Computed values

Task: estimate the r²SCAN result for cubic ZrPt2Zn (Fm-3m).
Answer: average volume per atom 16.6 Å^3/atom

Task: estimate the rev-vdW-DF2 result for rhombohedral HgSnF6 (R-3).
Answer: net magnetic moment μ 0.00 μ_B/atom

Q: What does r²SCAN give for monoclinic calcium orthovanadate (C2/c)?
A: The net magnetic moment μ is 0.00 μ_B/atom.

Task: estimate the HSE06 result for monoclinic cesium tetraiodozincate (P21/m).
Answer: calculated bandgap energy 4.18 eV

Q: What does RPBE give for a (001)-oriented monoclinic Tb2Cu7Ga3 surface (P2/m)?
A: The DFT-RPBE adsorption energy E_ads of H is -0.23 eV, the CH3 adsorption energy (RPBE) is 0.64 eV and the ΔE(*H) − ΔE(*CH3) (GGA-RPBE) is -0.87 eV.

Q: What does HSE06 give for NiAs-type MgSe (P63/mmc)?
A: The calculated smallest valence-to-conduction band separation at the same k-point is 3.46 eV.
As measured, MgSe (zinc blende, F-43m) has a band gap of 4.05 eV (300 K).

Task: estimate the r²SCAN result for rhombohedral MgHfN2 (R-3m).
Answer: formation energy per atom -1.67 eV per atom

Task: estimate the VASP (HSE06) result for the 3C-SiC NV⁻ colour centre with C+C in side positions and strain components of (+2, +0.6, 0)%.
Answer: zero-field splitting D 1732 MHz, rhombic zero-field splitting parameter E 800 MHz and C-13 Fermi contact constant A_FC at C1 57.2 MHz

Task: estimate the r²SCAN result for a (121)-oriented orthorhombic Tm3Cu4Ge4 surface (Immm).
Answer: adsorption energy of the undissociated NH3 molecule with the r²SCAN meta-GGA -1.27 eV

Q: What does PBEsol give for Ta in Cu at 580 °C and −0.3 GPa (remark: positive pressure is hydrostatic tension)?
A: The vacancy–solute binding energy is 0.0480 eV, the Ω_rel of the solute is 7.84 Å3 and the attempt frequency is 3.53 THz.

Q: What does r²SCAN give for tetragonal LaMo2Si2C (P4/mmm)?
A: The net magnetic moment μ is 0.00 μ_B/atom.

Task: estimate the r²SCAN result for a (21-30)-oriented hexagonal PtGa surface (P63/mmc).
Answer: γ_surf 1.24 J/m²

Task: estimate the r2SCAN+rVV10 result for orthorhombic BaSn2IF5 (Pmma).
Answer: net magnetic moment μ 0.00 μ_B/atom

Task: estimate the r²SCAN result for orthorhombic neptunium trioxide (Pnma).
Answer: maximum on-site magnetic moment 0.94 μB, spontaneous magnetization 0.00 T and energy of the lowest non-ferromagnetic order relative to the ferromagnetic state -21 meV per magnetic atom

Task: estimate the r2SCAN+rVV10 result for Ag4TiS4 (I-42m).
Answer: average volume per atom 20.3 Å^3/atom

Task: estimate the r²SCAN result for rhombohedral CeCo4In (R3m).
Answer: average volume per atom 15.2 Å^3/atom

Task: estimate the r2SCAN+rVV10 result for the (10-2) surface of CsTlF2 (P21/c).
Answer: γ_surf 0.21 J/m²

Task: estimate the learned potential, on a structure that it relaxed and DFT didn't result for a (110)-oriented cubic zinc oxide surface (F-43m).
Answer: E_ads(OH) from MLIP relaxation 1.75 eV

Task: estimate the HSE06 result for NaBiO3 (C2/m).
Answer: calculated bandgap energy 2.52 eV
Experiment gives NaBiO3 (R-3) a band gap of 2.6 eV.

Q: What does r²SCAN give for C49 hafnium disilicide (Cmcm)?
A: The Wulff-averaged surface energy is 1.58 J/m², the largest {hkl} Wulff area fraction is 29 %, the flatness of the equilibrium crystal shape is 1.19, the particle elongation (Gibbs–Wulff construction) is 1.01, the sphericity of the equilibrium crystal shape is 0.95 and the formation energy of a 5-nanometer particle is -0.359 eV per atom.

Q: What does our DFT code (LDA) give for hafnium on fourteen monolayers of aluminum nitride on GaN at a strain of −2.4% with indium in atomic plane 3 of the channel (remark: planes in order from the GaN)?
A: The 2DEG sheet density is 40.2 10¹²/cm², the mean barrier height ⟨Φ_B⟩ is 1.70 eV, the minimum intralayer buckling δ_min of the nitride planes is 0.58 Å, the electron gas depth is 5.52 Å and the intersubband spacing is 1.26 eV.

Q: What does PBE give for a (105)-oriented tetragonal ThGa2 surface (I41/amd)?
A: The work function is 3.95 eV.

Q: What does r2SCAN+rVV10 give for trigonal magnesium monoiodide (P-3m1)?
A: The formation energy per atom is -0.69 eV per atom.

Task: estimate the PBE result for rhombohedral Cs2Ba5Au10Sn2 (R-3m).
Answer: net magnetic moment μ 0.00 μ_B/atom